Simulation summary

Cu₂NiCo₂ [R3m, rhombohedral], (0001) plane strained biaxially by -0.5%; MACE-MPA-0 (machine-learned potential); energy relative to the unstrained cell 0.662 meV/atom; mean in-plane stress, positive in tension -1.893 GPa
rock-salt lanthanum mononitride [Fm3̄m, cubic], -1.2% uniaxial deformation along [001]; r²SCAN+rVV10; energy relative to the unstrained cell 1.654 meV/atom; uniaxial stress, positive in tension -2.375 GPa
LaAlO₃ (lanthanum aluminum oxide) [Imma, orthorhombic], -1% uniaxial deformation along [001]; MACE-MPA-0+D3(BJ) (machine-learned potential); energy relative to the unstrained cell 1.094 meV/atom; uniaxial stress, positive in tension -3.213 GPa
ZnHgSSe [P3m1, trigonal], (0001) plane strained biaxially by +0.8%; PET-MAD-S 1.6 (machine-learned potential); energy relative to the unstrained cell 0.897 meV/atom; mean in-plane stress, positive in tension 0.736 GPa
Zn₃CdSe₂Te₂ [Pm, monoclinic], (001) plane strained biaxially by +1.2%; SevenNet-0 (machine-learned potential); energy relative to the unstrained cell 1.733 meV/atom; mean in-plane stress, positive in tension 0.828 GPa
Al₅CuNiPt₂ [P3m1, trigonal], under uniaxial strain of +1.5% in the [0001] direction, other dimensions fixed; DFT-PBEsol (remark: doubtful); energy relative to the unstrained cell 1.780 meV/atom
ordered GaTe₀.₅Se₀.₅ [P6̄m2, hexagonal], -2% uniaxial deformation along [112̄0]; PBE+D3(BJ); energy relative to the unstrained cell 2.809 meV/atom; uniaxial stress, positive in tension -1.577 GPa
WSSe, 2D form, in-plane strain: +2.4%, biaxial; DFT-r2SCAN; energy relative to the unstrained cell 17.72 meV/atom; mean in-plane stress, positive in tension 3.776 N/m
CsGeI₂Br [Pmmm, orthorhombic], +2% biaxial strain in (001), no Poisson relaxation; PET-OMAD-S (machine-learned potential); energy relative to the unstrained cell 4.315 meV/atom; mean in-plane stress, positive in tension 0.880 GPa
tetragonal zirconium oxide sulfide, (001) plane strained biaxially by +2%; SevenNet-l3i5 (machine-learned potential); energy relative to the unstrained cell 9.268 meV/atom; mean in-plane stress, positive in tension 5.269 GPa
Ti₂HfSr₃O₉ [Cmmm, orthorhombic], +2% biaxial strain in (001), no Poisson relaxation; MACE-MPA-0 (machine-learned potential); energy relative to the unstrained cell 12.25 meV/atom; mean in-plane stress, positive in tension 7.155 GPa
BaSrTi2O6 [Fm-3m], +2.25% shear strain between [001] and [110]; SevenNet-l3i5+D3(BJ) (machine-learned potential); energy relative to the unstrained cell 2.131 meV/atom; shear stress 2.440 GPa
GeSi₂N₄ [P2₁/m, monoclinic], (001) plane strained biaxially by -3.6%; GFN1-xTB (tight binding); energy relative to the unstrained cell 30.27 meV/atom; mean in-plane stress, positive in tension -11.74 GPa
anti-K2NiF4-type Ca₄P₂O, (110) plane strained biaxially by +2.25%; PET-OMAD-S (machine-learned potential); energy relative to the unstrained cell 8.543 meV/atom; mean in-plane stress, positive in tension 2.767 GPa
ZnHg₇Se₃Te₅ [R3m, rhombohedral], (0001) plane strained biaxially by +0.75%; DFT-PBEsol; energy relative to the unstrained cell 0.843 meV/atom; mean in-plane stress, positive in tension 0.582 GPa
Cr2Tl [I4/mmm], +1.5% biaxial strain in the (001) plane; PET-MAD-S 1.6 (machine-learned potential); energy relative to the unstrained cell 4.167 meV/atom; mean in-plane stress, positive in tension 3.005 GPa
Ge4Se3Te [Pm], -1.2% biaxial strain in the (001) plane; rev-vdW-DF2; energy relative to the unstrained cell 2.218 meV/atom; mean in-plane stress, positive in tension -1.148 GPa
GaAl₂In₃Se₆, 2D form, in-plane strain: +0.75%, biaxial; DFT-PBEsol; energy relative to the unstrained cell 0.815 meV/atom; mean in-plane stress, positive in tension 0.582 N/m
L10 AuCu [P4/mmm], +2% biaxial strain in the (001) plane; PET-OMat-S (machine-learned potential); energy relative to the unstrained cell 1.131 meV/atom; mean in-plane stress, positive in tension 0.513 GPa
hexagonal-diamond Ge [P63/mmc], +3.6% biaxial strain in the (0001) plane; DFT-PBEsol; energy relative to the unstrained cell 28.25 meV/atom; mean in-plane stress, positive in tension 5.139 GPa
Ba2TiSnO6 [P4/mmm], -1% uniaxial strain along [001]; MACE-MPA-0 (machine-learned potential); energy relative to the unstrained cell 0.906 meV/atom; uniaxial stress, positive in tension -2.120 GPa
ordered Ge₀.₇₅Si₀.₂₅O₂ [C2/m, monoclinic], +2% uniaxial deformation along [001]; rigid-ion Morse (force field); energy relative to the unstrained cell 3.808 meV/atom; uniaxial stress, positive in tension 6.621 GPa
PbCa₂BaO [P4/mmm, tetragonal], +1% biaxial strain in (100), no Poisson relaxation; SevenNet-0 (machine-learned potential); energy relative to the unstrained cell 1.556 meV/atom; mean in-plane stress, positive in tension 0.878 GPa
C15 TaV2 [Fd-3m], -1.6% uniaxial strain along [111]; PET-OMat-S (machine-learned potential); energy relative to the unstrained cell 1.236 meV/atom; uniaxial stress, positive in tension -1.704 GPa
PbMgO₂, 2D form, in-plane strain: +1%, biaxial; PET-OMat-S (machine-learned potential); energy relative to the unstrained cell 2.331 meV/atom; mean in-plane stress, positive in tension 2.710 N/m
Mg₁₄LiSbO₁₆ [P4/mmm, tetragonal], (110) plane strained biaxially by -0.75%; DFT-PBEsol; energy relative to the unstrained cell 1.338 meV/atom; mean in-plane stress, positive in tension -2.623 GPa
Ni₂PtCoSi₄ [Pm, monoclinic], -0.8% uniaxial deformation along [100]; GFN1-xTB (tight binding) (remark: doubtful: it relaxed to a cell whose proportions differ from the given one's by over 8%); energy relative to the unstrained cell 0.332 meV/atom; uniaxial stress, positive in tension -0.818 GPa
L12 MnNi₃, +1% biaxial strain in (111), no Poisson relaxation; MACE-MPA-0 (machine-learned potential); energy relative to the unstrained cell 3.212 meV/atom; mean in-plane stress, positive in tension 4.375 GPa
MnBi (manganese bismuthide) [P6₃/mmc, hexagonal], (0001) plane strained biaxially by -1.2%; rVV10 (remark: doubtful); energy relative to the unstrained cell 1.885 meV/atom
ordered Ge₀.₅Si₀.₅O₂ [Cmmm, orthorhombic], (001) plane strained biaxially by +2%; rigid-ion Morse (force field); energy relative to the unstrained cell 9.523 meV/atom; mean in-plane stress, positive in tension 8.101 GPa
InS (indium(II) sulfide), 2D form, in-plane strain: +3%, biaxial; PBEsol+D3; energy relative to the unstrained cell 13.50 meV/atom; mean in-plane stress, positive in tension 2.108 N/m
InB₂AlP₄ [Amm2, orthorhombic], +1% uniaxial deformation along [001]; PET-MAD-S 1.6+D3(BJ) (machine-learned potential); energy relative to the unstrained cell 0.984 meV/atom; uniaxial stress, positive in tension 1.893 GPa